Calculated properties

RuPdGa2 in P4/mmm | mBEEF | density of states N(E) averaged over approximately EF ± 0.2 eV: 0.232 states/eV per atom | average vF: 7.613 10⁵ m/s
Sc2Y2As2BiSb in #6 | r²SCAN | theoretical density: 6.125 g/cm³ | mean nearest-neighbour (NN) spacing: 2.864 Å | average bond length from Sb to its 6 closest atoms: 3.016 Å | average bond length from Bi to its 6 closest atoms: 3.038 Å
Co4Fe5 in #139 | GGA-PBEsol | ΔEf: 0.00 eV per atom
ordered CuInTe0.25Se0.75S in #1 | GGA-PBEsol | average bond length from Te to its 4 closest atoms: 2.745 Å
MnKSb in #129, (100) face, 6.8 Å thin film | GGA-PBEsol (remark: not the ground state) | mean nearest-neighbour (NN) spacing: 2.825 Å | slab thickness between the outermost nuclei: 5.257 Å | closest atom–atom distance: 2.574 Å
Y2C3N6 in #12, Ru_Y center, on 1 of 6 sublattice sites | r²SCAN (remark: doubtful: the result may have an error that comes from the set-up or the analysis) | average bond length at the dopant site (7 nearest neighbors): 2.254 Å
Al4CuPt in #12, Pt_Al⁰ center (next to 1 Cu and 3 Pt), supercell size: 36 atoms, reference: pure elements | revTPSS (remark: doubtful: it includes the strain energy of another functional's geometry) | E_form: 0.84 eV
Zr4C3O in #65, F_O center, on 1 of 4 sublattice sites | WC | density of states N(E) averaged over approximately EF ± 0.4 eV: 0.266 states/eV per atom
ZrAg2Rb2S2Se2 in #5, La_Zr center, on 1 of 4 sublattice sites | GGA-PBEsol | theoretical largest energy gap near the Fermi level: 1.603 eV | theoretical E_gap (HOMO-LUMO): 0.000 eV
In5Al2PAs6 in Imm2, neutral H interstitial, 28-atom cell | r2SCAN+rVV10 (remark: doubtful: the moment doesn't fit the electron count, so bands are partly filled on this k-mesh) | total spin moment per cell: 0.661 μB | maximum site-projected spin moment: 0.037 μB
AuCsI4O12 in #5, V_O⁰ center (site 4 of 6), supercell size: 36 atoms, reference: pure elements | MACE-MPA-0 (machine-learned potential) | E_form: 1.06 eV
Ag5Se in #189, P_Se center, on 1 of 6 sublattice sites | GGA-PBEsol | density of states N(E) averaged over approximately EF ± 0.4 eV: 0.187 states/eV per atom
CeO2, slab model of the (111) surface, thickness ≈ 9 Å, Se substituted for the outermost O | HSE | theoretical VBM–CBM gap: 1.21 eV
Fe4Pt2Pd in I4mm | GGA-PBEsol | magnetic moment per atom: 1.57 μ_B/atom
Ti2YS4I in #123 | r²SCAN | lattice parameter a: 4.691 Å | c lattice constant: 9.372 Å | theoretical density: 3.541 g/cm³ | mean nearest-neighbour (NN) spacing: 2.474 Å | closest atom–atom distance: 2.361 Å
Bi2Ca4Sb in #122, V_Bi⁰ center, calculated in a cell of 28 atoms | HSE | density of states N(E) averaged over approximately EF ± 0.4 eV: 0.312 states/eV per atom